First-principles data

[DFT (PBE)] LaMgNi (Pnma, #62): density = 5.48 g/cc, signed distance to the hull of all other phases (positive above) = 22 meV per atom, atomization energy per atom = 3.76 eV per atom, density of states at the Fermi level = 0.78 per eV per atom
[DFT (r2SCAN)] EuMn2B6 (Immm, #71): largest atomic magnetic moment = 6.61 Bohr magnetons, saturation magnetization = 0.00 T, magnitude of the spin polarisation of the Fermi-level density of states = 0.0 %, energy gain of the FM state over the most stable alternative spin configuration = -115 meV per magnetic atom
[r2SCAN+U] ZnVCl4 (Pmc21, #26): calculated electronic band gap = 2.31 eV
[r2SCAN+rVV10] Cs2MnI4 (I-42m, #121): density = 4.26 g/cc, signed distance to the hull of all other phases (positive above) = 51 meV per atom, atomization energy per atom = 2.90 eV per atom